Simulation summary

Within SevenNet-0 (machine-learned potential), Co2PtPd intermetallic (Pmmm, orthorhombic) is found to have a lowest ω_opt(Γ) (< 0 if imaginary) of 64.56 1/cm.

Within PET-OMat-S (machine-learned potential), Ti2GaAl intermetallic (Cmmm, orthorhombic) (under uniaxial strain of +1.5% in the [010] direction, other dimensions fixed) is found to have a lowest ω_opt(Γ) (< 0 if imaginary) of 123.5 1/cm.

Within PET-OMat-S (machine-learned potential), CuAu-I ordered GaInAs2 (P-4m2) (+0.5% biaxial strain in the (001) plane) is found to have a lowest ω_opt(Γ) (< 0 if imaginary) of 52.46 1/cm.

Within LDA, the lutetium bismuth aluminum oxide LuBiAl2O6 (P4/mmm, tetragonal) is found to have a lowest ω_opt(Γ) (< 0 if imaginary) of -145.5 1/cm.

Within SevenNet-l3i5 (machine-learned potential), Cs2Pb2ClBr5 (Fmm2, orthorhombic) is found to have a lowest ω_opt(Γ) (< 0 if imaginary) of 15.90 1/cm.

Within r2SCAN, SnGeSi4 (P3m1) is found to have a lowest ω_opt(Γ) (< 0 if imaginary) of 64.14 1/cm.

Ba4TlCdSn2 intermetallic (R-3m, rhombohedral) (at the lattice parameters of Ba4HgCdSn2) was studied in PBE, where its lowest ω_opt(Γ) (< 0 if imaginary) equals 33.15 1/cm.

Within PBEsol, the titanium molybdenum nitride TiMoN2 (P-6m2, hexagonal) (at the lattice parameters of ZrMoN2) is found to have a lowest ω_opt(Γ) (< 0 if imaginary) of 185.6 1/cm.

Mg2Cu3Zn intermetallic (R-3m, rhombohedral) was studied in MACE-MPA-0 (machine-learned potential), where its lowest ω_opt(Γ) (< 0 if imaginary) equals 85.55 1/cm.

Li3SrInTe4 (P-43m) was studied in SevenNet-0+D3(BJ) (machine-learned potential), where its lowest ω_opt(Γ) (< 0 if imaginary) equals 38.26 1/cm.

InBNAs (R3m, rhombohedral) was studied in PBEsol, where its lowest ω_opt(Γ) (< 0 if imaginary) equals 103.9 1/cm.

When BaTiO3 (Amm2) is measured, the refractive index is 2.395 (orthorhombic, at 589 nm, least principal value). When BaTiO3 (P4mm) is measured, the electronic permittivity is 5.4. Within PBEsol, orthorhombic perovskite BaTiO3 is found to have a lowest ω_opt(Γ) (< 0 if imaginary) of -73.39 1/cm, an average ε∞ of 6.134 and a n_avg (long-wavelength limit, mean over directions) of 2.477.

GeCuPF (P4/mmm, tetragonal) was studied in PET-MAD-S 1.6 (machine-learned potential), where its lowest ω_opt(Γ) (< 0 if imaginary) equals -201.9 1/cm.

Within SevenNet-0 (machine-learned potential), Ba3Ga3Si2VO14 (P321, trigonal) is found to have a lowest ω_opt(Γ) (< 0 if imaginary) of 78.37 1/cm.

the vanadium nitride VN (P6_3/mmc, hexagonal) ((0001) biaxial strain, ε = -1%) was studied in GFN1-xTB (tight binding), where its lowest ω_opt(Γ) (< 0 if imaginary) equals 126.2 1/cm.

A 2D slab of InSbTe3 was studied in PBEsol, where its lowest ω_opt(Γ) (< 0 if imaginary) equals 21.45 1/cm.

Within PBEsol, MgZnO2 (C2/m) (+3% uniaxial strain along [010]) is found to have a lowest ω_opt(Γ) (< 0 if imaginary) of 116.4 1/cm, an average ε∞ of 4.310 and a n_avg (long-wavelength limit, mean over directions) of 2.076.

Within PBEsol, zinc-blende InP (F-43m) (-0.75% uniaxial strain along [110]) is found to have a lowest ω_opt(Γ) (< 0 if imaginary) of 295.7 1/cm.

the strontium calcium fluoride SrCaF4 (R-3m, rhombohedral) was studied in PET-MAD-S 1.6 (machine-learned potential), where its lowest ω_opt(Γ) (< 0 if imaginary) equals 109.2 1/cm.

the niobium titanium sulfide NbTiS4 (P-6m2, hexagonal) was studied in GFN1-xTB (tight binding), where its lowest ω_opt(Γ) (< 0 if imaginary) equals -33.75 1/cm.

GeSi3 (R3m, rhombohedral) (1.5 GPa) was studied in GFN1-xTB (tight binding), where its lowest ω_opt(Γ) (< 0 if imaginary) equals 76.04 1/cm.

Ga2CS (P3m1, trigonal) was studied in PBEsol, where its lowest ω_opt(Γ) (< 0 if imaginary) equals 96.87 1/cm.

the zinc tin nitride ZnSnN2 (P3m1, trigonal) was studied in revPBE, where its lowest ω_opt(Γ) (< 0 if imaginary) equals 81.25 1/cm.

the calcium tin selenide CaSnSe2 (R-3m, rhombohedral) was studied in MACE-MPA-0 (machine-learned potential), where its lowest ω_opt(Γ) (< 0 if imaginary) equals 48.45 1/cm.